Simulation summary

Within harmonic transition-state theory on r²SCAN+rVV10//rev-vdW-DF2, the reaction of adsorbed MoO(NH)Cl2 with adsorbed H to produce adsorbed MoO(NH)Cl and HCl on the Mo/N-terminated (001) surface of β-Mo2N (remark: the same calculation in rev-vdW-DF2 missed its lab check on barriers; the program warned about an electronic state; only an estimate, as no saddle converged) is found to have a log10 of the forward reaction rate per site in s⁻¹ at unit coverages and 200 °C of -13.0, a log10 of the forward reaction rate per site in s⁻¹ at unit coverages and 300 °C of -8.3, a log10 of the forward reaction rate per site in s⁻¹ at unit coverages and 400 °C of -4.9 and a log10(k_rev/s⁻¹) at 300 °C, per site at unit coverages of 12.0.
Cl on O's site in amorphous In-Ga-Zn oxide (In:Ga:Zn = 1:2:1) (mean over sites, Fermi level at the conduction band minimum, against ½Cl2 and ½O2) was studied in DFT (r2SCAN) (remark: a learned potential made the glass; not checked against measurements; some of its traps are shallow in r2SCAN, and may ionise in a larger cell), where its E_form, charge state -1 equals 3.02 eV.
Within r²SCAN ΔSCF, amorphous 5:1:6 indium-gallium-zinc oxide (defect-free) (remark: such values missed their lab check; a learned potential made the glass) is found to have a change in the mean binding-energy difference O 1s less In 3d (relative to crystalline In2O3, highest of 4 quenched samples) of 0.01 eV, a 1σ scatter of the shift in mean BE(O 1s) − mean BE(In 3d) over 4 quenched structures of 0.03 eV, a change in the mean binding-energy difference O 1s less Zn 2p (relative to crystalline ZnO, mean over 4 quenched samples) of -0.46 eV, a change in the mean binding-energy difference O 1s less Zn 2p (relative to crystalline ZnO, lowest of 4 quenched samples) of -0.50 eV, a change in the mean binding-energy difference O 1s less Zn 2p (relative to crystalline ZnO, highest of 4 quenched samples) of -0.36 eV and a 1σ scatter of the shift in mean BE(O 1s) − mean BE(Zn 2p) over 4 quenched structures of 0.07 eV.
The reaction Ru(acac)2(CO)2 → Ru(acac)2(CO)* + CO (Ru(acac)2(CO)2 = bis(acetylacetonato)dicarbonylruthenium) at a full inhibitor layer of acetic acid (bound by AcOH + OH* → C2H3O2* + H2O; 3.4 per nm²) on amorphous SiO2 film surface with an areal OH density of 4.1/nm² (1.45 nm² cell) was studied in ωB97M-V//r²SCAN+rVV10 (remark: not checked against measurements; one patch of a glass that a learned potential made; the separated products may be too high; the slab has a lower form), where its overall energy change of reaction from isolated reactants to isolated products equals 0.75 eV.
perovskite SrTiO3 ((001) film clamped to the lattice of LaNiO3, space group I4cm, pseudocubic axes a ≤ b) was studied in DFT-PBEsol (remark: not checked against measurements; the cell is polar, so this may be a frozen ferroelectric's response; omits the quantum motion that keeps real SrTiO3 non-polar), where its point-charge polarization with formal ionic charges equals 18.5 μC/cm².
Within RPBE//r²SCAN+rVV10, the reaction S(g) → S(surface) on bare Ru(0001) following sulfur adsorption, 4.0 × 10¹⁴ cm⁻² S added (0.76 nm² cell) (remark: r2SCAN+rVV10 missed its lab check) is found to have a coverage-averaged reaction energy, 0 → this coverage of -5.24 eV.
Within r²SCAN-D4//ωB97X-D3(BJ), the gas-phase ion-pair dissociation e⁻ + SiCl2(CO) → SiCl(CO)⁺ + Cl⁻ + e⁻ (remark: not checked against measurements) is found to have a thermochemical onset at 0 K of 7.82 eV.
A Zn atom (with a share of the trapped electrons; neighbours O at 2.00, 2.01 and 2.03 Å; nearest metal Zn at 2.58 Å; 3.85 Å from the defect) at interstitial H (charge -1; as a hydroxyl; nearest metals Zn at 2.5 Å, In at 2.5 Å, Zn at 2.6 Å, Zn at 2.6 Å and In at 2.7 Å) in amorphous In-Ga-Zn oxide (In:Ga:Zn = 1:1:4) was studied in r²SCAN ΔSCF (remark: not checked against measurements; a learned potential made the glass; it may ionize in a larger cell; metals trap two of the electrons, and in HSE06 such forms are almost never as stable as charge +1; includes a lasting rearrangement of the glass; without the cell's charged background, about 0.2 eV higher per unit of positive charge), where its Zn 2p binding energy relative to the average for zinc in the defect-free film equals -0.15 eV.
Within ωB97M-V//ωB97X-D3(BJ), gaseous RhCp(CNMe) (name: (cyclopentadienyl)(methyl isocyanide)rhodium) (remark: a ground state's spin is unsure) is found to have a Rh 4d character of the vertically ionized orbital of 41 %, a C 2p character of the vertically ionized orbital of 36 %, a Rh 5s character of the vertically ionized orbital of 17 % and a root-mean-square radius of the orbital emptied on vertical ionisation of 1.9 Å.
Within ωB97X-D3(BJ), gaseous AlCl(NH3)⁻ (doublet, in loosely held pieces, anion of: amminechloroaluminium) (remark: the ion is at best metastable) is found to have a d(Al–Cl) of 2.296 Å and a d(Al–N) of 3.326 Å.
Within PBE0-D3(BJ)//ωB97X-D3(BJ), the ligand redistribution AlF3(g) + SiH2Cl2(g) → AlHF2(g) + SiHCl2F(g) (remark: not checked against measurements) is found to have a ΔH of reaction at 298 K of 21.8 kJ mol⁻¹.
Br trapped at a vacancy in Ir (Fm-3m) (Br next to 12 Ir) was studied in r²SCAN+rVV10 on rescaled r²SCAN geometries (remark: not checked against measurements; the small cell strains the interstitial, raising its energy), where its interstitial Br–vacancy binding energy without zero-point correction (positive = attractive) equals 8.13 eV and its E_b(Br–vacancy) for interstitial Br (positive = bound, incl. r²SCAN ZPE) equals 8.19 eV.
The nearest metal to an H on metal at interstitial H (charge -1) in amorphous InGaZnO4 (cooled at 3 K/ps) was studied in HSE06 on r²SCAN geometries (remark: such values missed their lab check; a learned potential made the glass; most sites include a lasting rearrangement of the glass; most sites probably have a lower form), where its mean absolute ⁶⁷Zn quadrupolar coupling constant C_Q over 15 sites where that atom is Zn equals 19.8 MHz, its smallest absolute ⁶⁷Zn quadrupole coupling constant C_Q among 15 sites occupied by Zn equals 6.0 MHz, its largest absolute ⁶⁷Zn quadrupole coupling constant C_Q among 15 sites occupied by Zn equals 37.5 MHz, its ⁶⁷Zn C_Q magnitude std. dev. (1σ, 15 Zn sites) equals 9.9 MHz, its size of the quadrupole coupling C_Q of ⁶⁷Zn (mean over the 10 sites where it's bonded to 3 O and 1 H) equals 20.4 MHz and its size of the quadrupole coupling C_Q of ⁶⁷Zn (mean over the 5 sites where it's bonded to 4 O and 1 H) equals 18.5 MHz.
amorphous indium-gallium-zinc oxide with a cation ratio of In:Ga:Zn = 2:1:1 was studied in DFT (r2SCAN) (remark: a learned potential made the glass), where its mean In-O bond distance equals 2.180 Å, its mean Ga-O bond distance equals 1.893 Å, its mean Zn-O bond distance equals 2.011 Å, its mean CN(In) equals 5.49, its mean CN(Ga) equals 4.33 and its mean CN(Zn) equals 4.19.
wurtzite AlN with 33.3% Y on the cation sublattice (stress-free, one quasi-random Al32Y16N48 cell, single domain) was studied in DFT-PBEsol (remark: the same calculation in r2SCAN+rVV10 missed its lab check), where its d33 equals 21.0 pm/V, its d31 equals -8.9 pm/V, its d15 equals -5.8 pm/V and its substrate-clamped piezoelectric response d33,f along c equals 10.75 pm/V.
Within hybrid DFT (HSE06), Sb on the Mg site (SbMg) in B1 MgO (remark: the host's gap may be too narrow) is found to have a transition level (+3/+1) above E_v of 3.07 eV and a transition level (+3/+1) below E_c of 3.46 eV.
An O atom (bonded to 3 Ga; 3.37 Å from the defect) at an O vacancy holding two H (charge +2; as one H on metal and a hydroxyl; the missing O was bonded to 1 In and 3 Ga; nearest metals Ga at 1.9 Å, Ga at 2.2 Å, Ga at 2.3 Å, In at 2.5 Å and Ga at 3.6 Å) in In-Ga-O in the amorphous phase (In:Ga at. ratio 1:5) was studied in DFT (r2SCAN) (remark: such values missed their lab check; a learned potential made the glass), where its oxygen-17 quadrupolar coupling C_Q equals 5.92 MHz and its η_Q equals 0.61.
Within transition-state theory on optB88-vdW//r²SCAN+rVV10, the reaction Mo-[C3H7Si]* + MoCl5 → Mo-MoCl4* + [C3H7Si]Cl at a full inhibitor layer of trichloro(propyl)silane (bound by Si(nPr)Cl3 → SiC3H7* + 3 Cl*; 2.0 per nm²) on pristine Mo(110) (1.54 nm² cell, gas at 10 Pa) (remark: not checked against measurements; other bonds change too; with estimated vibrations) is found to have a −k_B d ln k_des/d(1/T) of the gaseous product at 400 °C of 1.73 eV and a log10 of the desorption rate constant of the gaseous product in s⁻¹ at 400 °C of 6.0.
Within RPBE//rev-vdW-DF2, the reaction Si(CH3)(CHCH2)* → SiCH3* + CH2CH* on Cu(111) (remark: the saddle has no imaginary mode on a rigid slab) is found to have an E_TS − E_IS, with the adsorbed reactant as initial state of 0.69 eV.
Within ωB97M-V//ωB97X-D3(BJ), the gas-phase proton-transfer reaction TiI4 + H2O2 → Ti(OOH)I3 + HI (remark: this method missed its lab check on activation energies) is found to have a H(TS) − H(separated reactants) at 298 K on the singlet (S = 0) surface of 7.0 kJ mol⁻¹.
Within CCSD(T)//ωB97X-D3(BJ), the gas-phase dissociative ionization e⁻ + MoOCl(OEt) → MoCl(OEt)⁺ + O + 2 e⁻ (remark: not checked against measurements; some of this molecule's thresholds have a large triples correction) is found to have a thermochemical onset at 0 K of 14.10 eV.
Within PBEsol on r²SCAN+rVV10 geometries, TiO2 in the rutile structure with Ti partially replaced by Al and Ta (1 and 1, respectively, in 8 formula units) (lowest arrangement found, (110) film clamped to the lattice of SnO2, space group Cm, the ideal rutile cell's axes a ≤ b) (remark: not checked against measurements; functionals give different space groups; for one orientation of the dopants) is found to have an a-axis Born effective charge averaged over the Ta atoms of 6.80 e, a mean Born charge of tantalum in the b direction of 6.80 e, a ⟨Z*_cc⟩ of Ta of 6.45 e, an a-axis Born effective charge averaged over the O atoms of -2.75 e, a mean Born charge of oxygen in the b direction of -2.75 e and a ⟨Z*_cc⟩ of O of -2.89 e.
Co on B's site in cubic BAs (F-43m) (in its lowest form at each charge) was studied in DFT (r2SCAN) (remark: not checked against measurements), where its charge-state -1 relaxation volume, Fermi level pinned to the valence band edge equals 11.5 Å³, its relaxation volume in charge state -1 with the Fermi level at the conduction band minimum equals 12.6 Å³, its gradient of formation energy against tensile biaxial strain, (001) plane, charge -1, p-type limit (E_F at VBM) equals -155 meV/% and its strain coefficient of the formation energy for uniaxial stress along [110], tension positive, charge state q = -1, E_F = VBM equals -76 meV/%.
Within r²SCAN+rVV10//rev-vdW-DF2, TaI4 (P-1) (remark: on a k-mesh that can miss the band edges) is found to have a calculated band-gap energy of 0.68 eV.